[RPBE//rev-vdW-DF2] C/γ-TiAl(110) (Al termination) (remark: the same calculation in rev-vdW-DF2 missed its lab check): E_f (vs. CH₄(g), H₂(g)) = 1.64 eV
[r²SCAN with semicore states] amorphous ternary oxide containing indium and gallium in a mole ratio of 1 to 2, Ga atom (bonded to 5 O at 1.80 to 2.34 Å), defect-free, melt-quenched sample 2 (remark: such values missed their lab check; a learned potential made the glass; the sign means little, as η is near 1): C_Q(⁷¹Ga) = -25.4 MHz
[PBEsol + Boltzmann transport with electron-phonon scattering] MgZr₂ (space group R3̄m) (remark: the same calculation in r2SCAN missed its lab check): electron-phonon resistivity at 295 K along [100] = 42.2 μΩ·cm, c-axis phonon-limited resistivity at 295 K = 70.4 μΩ·cm, phonon-limited electrical resistivity at 295 K from the direction-averaged conductivity = 48.7 μΩ·cm, carrier mean free path of the electrons at 295 K, as the ρλ product over the electron-phonon resistivity = 3.66 nm
[ωB97M-V//ωB97X-D3(BJ)] the gas-phase dissociation SiHBrI⁺ → SiHI + Br⁺ (remark: not checked against measurements): ΔE_diss(0 K) = 6.75 eV